First-principles data

hcp copper, +1.6% biaxial strain in the (0001) plane, other dimensions held / GFN1-xTB (tight binding) / strain energy per atom 3.493 meV/atom / average in-plane stress (tensile positive) 2.386 GPa